Simulation summary

We ran transition-state theory on r2SCAN+rVV10 (no better than guessing on published processes) on the initial uptake of pentakis(dimethylamido)tantalum after the inhibitor (dimethylamino)trimethylsilane (100 Pa; a layer with a one-molecule gap in each cell wherever it stays, which leaves SiOCH with none) on bare Cu(111) versus methylated amorphous SiO2 (a model of SiOCH), with 2.8 Si-CH3 and 1.4 OH per nm² (precursor at 10 Pa) (remark: this method missed its lab check on sticking probabilities; first steps on ideal surfaces, not a film's selectivity; one patch of a glass that a learned potential made; the slab may have a lower form; this approach missed its lab check on selectivity; uptake on Cu(111) may be too high) and found that its log10 of the uptake rate on Cu(111) over that on SiOCH (150 °C) is 0.0, its log10 of the uptake rate on Cu(111) over that on SiOCH (250 °C) is 0.0 and its log10 of the uptake rate on Cu(111) over that on SiOCH (350 °C) is -0.2.